[PBE] cubic BaTiO3 (Pm-3m): heat of formation = -3.08 eV per atom; vs measured: BaTiO3 (P4mm): formation enthalpy -1653 kJ/mol (298 K)
[r2SCAN] Pb2HfTiO6 (P4/mmm, no. 123) (remark: doubtful: it includes the strain energy of another functional's geometry): heat of formation = -2.68 eV per atom
[PET-OMAD-S (machine-learned potential)] AgTaN2 (R-3m, no. 166): heat of formation = -0.41 eV per atom
[PBE] Mn2Ir5CuSi2 (Pbam, no. 55): heat of formation = -0.22 eV per atom